Simulation summary

Calculations on a V_Si-3H complex near the Si$_4$O$_5$N$_2$/Si(001) interface (Si side of interface 1, d = 1.0 Å) with HSE (remark: one site in one model; its depth differs with its charge) yield a total spin magnetisation in charge state +3 of 0.00 μ_B.

With RPBE, we obtain for CaAg$_2$ in Imma, no. 74 (remark: not checked against measurements) a ballistic conductance per unit area across the (001) plane of 0.470 ×10¹⁵ S/m², a ballistic conductance per unit area across the (100) plane of 0.529 ×10¹⁵ S/m², a ballistic conductance per unit area across the (010) plane of 0.399 ×10¹⁵ S/m², a ballistic conductance per unit area across the (110) plane of 0.522 ×10¹⁵ S/m², a ballistic conductance per unit area across the (101) plane of 0.523 ×10¹⁵ S/m² and a ballistic conductance per unit area across the (011) plane of 0.432 ×10¹⁵ S/m².

Calculations on an added N atom (bonded to 2 Ga at 1.90 Å, 1 Al at 1.90 Å and 1 Zn at 2.06 Å; 0.9 Å into the amorphous InGaZn4O7 from the interface) at an O vacancy with added N (charge -1; 0.9 Å into the amorphous InGaZn4O7 from the interface) in a stack of amorphous Al2O3 on amorphous InGaZn4O7 with HSE06 ΔSCF (remark: atoms' shifts narrowly missed their lab check; one small model of the interface) yield a N 1s core level to amorphous InGaZn$_4$O$_7$ VBM energy separation (calibrated to one measured peak) of 393.98 eV.

Calculations on the deposition of TiSi(s) from Ti(C$_6$H$_6$)$_2$(g) and 1/2 Si$_2$H$_6$(g), releasing 2 C$_6$H$_6$(g) and 3/2 H$_2$(g) with RPBE//rev-vdW-DF2 (remark: this method missed its lab check, putting depositions too far uphill) yield an electronic energy of reaction of -2.00 eV, a free energy of reaction, ΔG$_r$, at 200 °C and a partial pressure of 1 bar for each gas of -3.11 eV, a free energy of reaction, ΔG$_r$, at 300 °C and a partial pressure of 1 bar for each gas of -3.34 eV and a free energy of reaction, ΔG$_r$, at 400 °C and a partial pressure of 1 bar for each gas of -3.56 eV.

With r²SCAN-D4/SMD//B3LYP-D4, we obtain for the cleavage of the Zr–O bond by aqueous OH⁻ in the Zr(OH)$_3$-OZr(OH)$_3$ cluster model of ZrO$_2$ (hydrolytic pathway, 1 M etchant, 6 added explicit waters) (remark: this method missed its lab check; includes the metal's uptake of water; the metal may hold too few waters; forms with a further bridge, which can be much lower, were left out) a Gibbs free energy of the reactant complex relative to the separated reactants at 25 °C of -120.6 kJ/mol, an activation free energy ΔG‡ for breaking the Zr-O bond at 25 °C (referenced to infinitely separated reactants) of -79.1 kJ/mol and a Gibbs free energy of the product complex relative to the separated reactants at 25 °C of -104.3 kJ/mol.

Calculations on gaseous Si(SiCl3)Cl (name: chloro(trichlorosilyl)silicon) with binary-encounter-Bethe (BEB) theory on Hartree-Fock orbitals with an ωB97M-V threshold (remark: this method missed its lab check) yield a peak total electron-impact ionisation cross-section of 17.8 Å².

With LDA on r²SCAN+rVV10 geometries, we obtain for an orthorhombic (Pca2_1) HfO$_2$(001) ferroelectric capacitor with Ti-terminated TiN(111) electrodes at zero bias (8 cation planes thick, rock-salt TiN strained to fit the film, abrupt single-domain model, polarization counted from cubic fluorite, with 1/2 O removed and 1/2 F added for each outermost cation at its top interface, polarized away from the top interface) (remark: the same calculation in HSE06 missed its lab check) an E$_C$ − E$_F$ at the interface that the polarisation points away from of 1.07 eV, an E$_C$ − E$_F$ at the interface that the polarisation points towards of 1.06 eV, an E$_F$ − E$_V$ at the interface that the polarisation points away from of 3.23 eV and a hole barrier Φ$_h$ at the interface with positive bound polarization charge of 3.24 eV.

With r²SCAN, we obtain for an In atom (bonded to 6 O at 2.09 to 2.37 Å) in amorphous indium zinc oxide with an atomic In:Zn ratio of 2:1 (quenched sample no. 3, free of defects) (remark: such values missed their lab check, which had only other elements; a learned potential made the glass) a QCC C_Q for In-115 of -225 MHz and a quadrupolar asymmetry parameter η$_Q$ of 0.45.

With r²SCAN, we obtain for interstitial Ti in amorphous Si$_2$N$_2$O (total cell charge +3, mean over cells of the lowest-energy site) (remark: this method missed its lab check; a learned potential made the glass; the guest binds to a flaw of the glass in some cells) a shortest interatomic distance from Ti of 1.86 Å.

With RPBE on rescaled r²SCAN geometries, we obtain for an unsupported 1.09-nm-thick nanosheet with (112) faces, made of NbP in I4$_1$md, no. 109 (thickness: 10 atomic layers, non-equivalent faces, top termination: Nb, top-side adsorbate: N (ordered, 3.4 atoms/nm²), T = 300 K, J ∥ [1-10]) (remark: not checked against measurements; functionals differ widely on its moments) a ballistic conductance normalised to width of 2.12 G₀/nm, a ballistic conductance normalised to cross-sectional area of 0.150 ×10¹⁵ S/m², a bulk-normalized ballistic conductance per area of 2.18, a relative conductivity σ/σ$_{bulk}$ (constant-τ approximation, same τ for both) of 0.676, a relative contribution of the majority spin channel to the total ballistic conductance of 49 % and a ballistic conductance relative to the clean film along the same crystal direction of 0.600.

Calculations on an O atom (bonded to 3 Al at 1.73 to 1.90 Å; 4.3 Å from the defect's centre; 2.1 Å into the amorphous Al2O3 from the interface) at an O vacancy with 2 N in place of 2 O beside it (charge 0; 0.6 Å into the amorphous InGaZnO4 from the interface) in a stack of amorphous Al2O3 on amorphous InGaZnO4 with PBEsol ΔSCF on HSE06 geometries (remark: atoms' shifts narrowly missed their lab check; one small model of the interface; includes a wider rearrangement of the stack) yield an O 1s core-level shift relative to the same atom in the defect-free structure of 0.05 eV, a contribution of initial-state effects to the oxygen 1s XPS shift compared with the same atom without the defect of 0.16 eV and a core-hole screening contribution to the O 1s shift with respect to the same atom in the absence of the defect of -0.11 eV.

With ωB97M-V/C-PCM//B3LYP-D4, we obtain for the HF-induced splitting of the Si–N bond in a water-solvated silicon nitride cluster (Si(NH$_2$)$_3$-NH$_2$) (6 additional explicit H₂O, etchant at 1 mol L⁻¹, alternative pathway (associative) rather than the lowest found) (remark: this method missed its lab check; ωB97M-V's Si-N barriers are far below those from measured etch rates) a ΔG‡(25 °C, largest rise from reactants or any earlier minimum) of 36.0 kJ/mol.

Calculations on the reaction O-Si(OEt)3* + H2O → O-Si(OH)(OEt)2* + EtOH (co-reactant's ligand exchange; following O-H* + Si(OEt)4 → O-Si(OEt)3* + EtOH; the grafted Si is bonded to one O of the surface) on α-Al$_2$O$_3$(0001) hydroxylated to 15.3 bridging OH/nm² (lateral cell size 1.37 nm²) with r²SCAN+rVV10 yield a zero-point vibrational energy (ZPVE) correction to the barrier from the adsorbed state of -0.01 eV, a zero-point energy correction to the transition-state energy relative to the separated reactants of 0.09 eV, a ZPE correction to E$_{ads}$ (before reaction) of 0.10 eV and a ZPE(separated products) − ZPE(separated reactants) of 0.07 eV.

With r²SCAN ΔSCF on r²SCAN+rVV10 geometries, we obtain for a Nb atom (bonded to 5 Cl, and to O of the surface) of intact adsorbed NbCl5 on amorphous HfO2 with 6.7 OH per nm² (coverage 0.84 per nm²) (remark: its lab check passed, but had no case like this; one small patch, and a learned potential made the glass; its calibration, in a metal, may not carry over; a bond of the surface opens; less sure, as electrons probably drifted into a level that the hole pulls down; less sure for a transition metal in a compound) a Nb 3d5/2 core-level binding energy (CLBE, from the surface's pre-adsorption vacuum level, aligned to one measured peak) of 212.03 eV.

With detailed balance with unit sticking on RPBE//rev-vdW-DF2, we obtain for AlClI$_2$ adsorbed on the (10-11) facet of Ni$_2$Al$_3$ with Al as the terminating layer (remark: the same calculation in rev-vdW-DF2 missed its lab check on binding energies) a log10 of the rate constant for desorption in s⁻¹ at 200 °C of -2.9, a log10 of the rate constant for desorption in s⁻¹ at 300 °C of 0.5 and a log10 of the rate constant for desorption in s⁻¹ at 400 °C of 2.9.

With r²SCAN, we obtain for Nb incorporated on the Ga sublattice in zincblende GaAs in F-43m, no. 216 (charge-state-specific ground-state geometry) a lowest principal value of the elastic dipole tensor for q = +1, E$_F$ = E$_{VBM}$ (positive = expansive) of 3.9 eV, an intermediate principal double-force moment of the defect (elastic dipole, positive = expansive), charge +1, Fermi level at the top of the valence band of 3.9 eV and a largest principal value of the elastic dipole tensor in charge state +1 with the Fermi level at the VBM (positive for lattice expansion) of 5.3 eV.